First-principles data

Li3TaS4 (P-43m) / PBEsol+SOC / theoretical bandgap 3.17 eV
HfSnO4 (Cmmm), m/n superlattice, m = 1, n = 1 / hybrid DFT (HSE06) / theoretical bandgap 4.12 eV
ordered ZnS0.5Se0.5 (I-42d) / hybrid DFT (HSE06) / theoretical bandgap 2.75 eV
TiAu5 (Cmmm) / AM05 / theoretical bandgap 0.00 eV
Ag2CdGeTe2Se2 (C2) / evGW0@r²SCAN / theoretical bandgap 0.57 eV
NaBa2TaO5 (Immm) / hybrid DFT (HSE06) / theoretical bandgap 4.40 eV
MgZn2Te3 (Cmc21) / hybrid DFT (HSE06) / theoretical bandgap 2.70 eV
Al6PSb5 (P3m1) / sX-LDA / theoretical bandgap 0.37 eV
SrIrGe2 (R-3m), +0.75% biaxial strain in the (0001) plane / hybrid DFT (HSE06) / theoretical bandgap 0.00 eV
NbTaCr (Imma) / hybrid DFT (HSE06) / theoretical bandgap 0.00 eV
CsNaAg2Se2 (P-3m1) / hybrid DFT (HSE06) / theoretical bandgap 1.08 eV
Hf3Ta5V4 (I4mm) / rVV10 / theoretical bandgap 0.00 eV
CdHgZn2Te3Se (Cm) / hybrid DFT (HSE06) / theoretical bandgap 0.94 eV
TiTaAl4 (Amm2) / DFT (PBEsol) / theoretical bandgap 0.00 eV
CaFI (P4/nmm) / DFT (PBEsol) / theoretical bandgap 4.05 eV
RbLiMgSe2 (I-4m2) / DFT (r2SCAN) / theoretical bandgap 3.20 eV
In4GaAsSb4 (Imm2), at 1.5 gigapascals / PBE0 / theoretical bandgap 0.90 eV
ordered Sn0.2Si0.8 (C2/m), using the GeSi4 cell parameters / DFT-LDA (remark: doubtful: the gap is so narrow that the bands may be crossed or inverted) / theoretical bandgap 0.02 eV
CuAl2BiSe2 (I-4m2) / TASK / theoretical bandgap 0.88 eV
InAl3Sb2As2 (R3m), on the lattice of InGa3Sb2As2 / hybrid DFT (HSE06) / theoretical bandgap 0.93 eV
LiLa2C3O9F (P-6m2) / hybrid DFT (HSE06) / theoretical bandgap 5.90 eV
CsWBr6 (R-3m), under biaxial strain of +1.5% in the (0001) plane / DFT (PBEsol) / theoretical bandgap 0.00 eV
GeGaAsSe (P3m1) / HSE06+D3(BJ) / theoretical bandgap 1.17 eV
MgZrTiO5 (Cmc21), at 2 GPa / hybrid DFT (HSE06) / theoretical bandgap 5.03 eV
ZrNiGe (Pnma), on the lattice of TiNiGe / DFT (r2SCAN) / theoretical bandgap 0.00 eV
Ba2LaNbO6 (C2/m) / HISS / theoretical bandgap 5.40 eV
TiSn2 (Fddd) / AM05 / theoretical bandgap 0.00 eV
CsLiSnCl6 (P312) / DD-r²SCANH / theoretical bandgap 6.79 eV
SrCaIn2Sn8 (C2/m) / vdW-DF2 / theoretical bandgap 0.00 eV
ZrS (P4/nmm), +2% biaxial strain in the (001) plane / hybrid DFT (HSE06) / theoretical bandgap 0.00 eV [lab value: unstrained ZrS (NaCl type, Fm-3m): band gap 0 eV (a metal, no gap)]
ordered Ga0.2Al0.8N (R3m), at 2 gigapascals / DFT (PBEsol) / theoretical bandgap 2.81 eV
La3AuS6 (P-1) / DFT (r2SCAN) / theoretical bandgap 1.14 eV